Computed values

| Formula | Space group | Functional | Remark | Result |
|---|---|---|---|---|
| Ag2HfF7 | C2/c | DFT-r2SCAN | the magnetic order is undecided | net spin moment 0.1 μB per atom |
| monoclinic RbTaO3 | - | DFT-r2SCAN | - | theoretical E_gap 4.1 eV |
| defect chalcopyrite HgGa2Te4 | I-4 | first-order quasi-harmonic phonons in HSE06 (with r2SCAN's k-mesh correction) | - | vibrationally corrected HSE06 volume V at T = 300 K 33.06 Å³ per atom; fraction of the positive expansion contribution compensated by NTE modes (mode Grüneisen parameter γ_i < 0) at 300 K, calculated with HSE06 0.00 % |
| Ag2MgSnTe4 | I-4 | HSE06+D3 | - | volume 32 Å³ per atom |
| Mn7Si3O14 | P21 | DFT-r2SCAN | - | net spin moment 0.0 μB per atom |
| ZnAlBS4 | I-4 | derived from AMSET without the carriers' screening of phonons (r2SCAN's bands fitted to HSE06's, with spin-orbit coupling), and from the phonons' Boltzmann equation (r2SCAN) | - | dimensionless figure of merit at 600 K, optimized over hole concentration, with the phonon thermal conductivity scaled from 300 K 0.079 |
| V3N2 | Pmn21 | DFT-r2SCAN | - | ρ_calc 6.18 g/cm3; energy above the lowest-energy combination of other phases 79 meV/atom; cohesive energy of the solid 5.84 eV/atom; density of states at the Fermi energy 0.50 per eV per atom |
| olivine-type LiScSiO4 | - | Boltzmann equation in r2SCAN | - | wave-like tunneling fraction of the lattice thermal conductivity at 300 K from the Boltzmann transport equation with r2SCAN 13.05 %; max/min LTC anisotropy at 300 K (DFT-r2SCAN + BTE) 1.37; minimum principal component of κ_ph(300 K) from the BTE at the r²SCAN level 4.00 W/m-K; mean relative phonon linewidth at 300 K (BTE, r2SCAN) 3.48 %; avg. lattice thermal conductivity (LTC) at 300 K with the r2SCAN meta-GGA 4.79 W/m-K |